Be1 Cd1 S1 Se1 in P3m1 ((0001)-plane biaxial strain: -2.25%, cell clamped out of plane) was studied in GW (G₀W₀@PBE), where its calculated energy band gap equals 1.88 eV.
ordered K$_{0.5}$Na$_{0.5}$F in P4/mmm was studied in PBE0@PBE, where its calculated energy band gap equals 8.60 eV.